Calculated properties

reaction Ru(PhEt)(chd)* + O* → Ru(chd)* + cyclo[C(CH2CH3)CH(O)CHCHCHCH]* on Ru(10-15), PhEt: ethylbenzene, chd: 1,3-cyclohexadiene by harmonic transition-state theory on RPBE//rev-vdW-DF2 (remark: a bond is so stretched that an adsorbate may be little more than its pieces; the saddle is only one stage's, and another may be higher; the barrier may be far too high, as the path may not begin at the reactant's lowest pose; the path may not begin at the reactant's pose; DFT didn't follow the whole path) => log10 of the forward rate constant in s⁻¹ at 200 °C, per site at unit coverages -15.7, log10 of the forward rate constant in s⁻¹ at 300 °C, per site at unit coverages -10.6, log10 of the forward rate constant in s⁻¹ at 400 °C, per site at unit coverages -7.1
the reaction OBO* → BO* + O* on Mo(321) by harmonic transition-state theory on r2SCAN+rVV10//rev-vdW-DF2 (remark: the same calculation in rev-vdW-DF2 missed its lab check on barriers) => log10 k_fwd (s⁻¹) at 200 °C 4.2, log10 k_fwd (s⁻¹) at 300 °C 5.8, log10 k_fwd (s⁻¹) at 400 °C 6.9, log10 of the backward rate constant in site⁻¹ s⁻¹ at 300 °C and unit coverages 3.3
the reaction cyclo[CH2CH2CH2CH2CH2CH2CHCH]* → cyclo[CH2CH2CH2CHCH2CH2CHCH]* + H* on Rh(211) by harmonic transition-state theory on rev-vdW-DF2 (remark: this method missed its lab check on barriers) => log10 k_fwd (s⁻¹) at 200 °C 7.5, log10 k_fwd (s⁻¹) at 300 °C 8.3, log10 k_fwd (s⁻¹) at 400 °C 8.9, log10 of the backward rate constant in site⁻¹ s⁻¹ at 300 °C and unit coverages 7.3, log10 of the reactive sticking coefficient at 300 °C 0.0
IrO(CH2CHCHCH2)* → Ir(CH2CHCHCH2)* + O* on Ir(111) by harmonic transition-state theory on RPBE//rev-vdW-DF2 => log10 k_fwd (s⁻¹) at 200 °C 9.8, log10 k_fwd (s⁻¹) at 300 °C 10.4, log10 k_fwd (s⁻¹) at 400 °C 10.9, log10 of the backward rate constant in site⁻¹ s⁻¹ at 300 °C and unit coverages 6.4
WO2Cl2 + H → WO2Cl + HCl reaction with all species adsorbed on W(110) by harmonic transition-state theory on r2SCAN+rVV10//rev-vdW-DF2 (remark: the same calculation in rev-vdW-DF2 missed its lab check on barriers; a pose with a barely broken bond is lower; probably too high; no saddle, and the path may rise further) => log10 of the forward rate constant in s⁻¹ at 200 °C, per site at unit coverages -10.1, log10 of the forward rate constant in s⁻¹ at 300 °C, per site at unit coverages -5.7, log10 of the forward rate constant in s⁻¹ at 400 °C, per site at unit coverages -2.6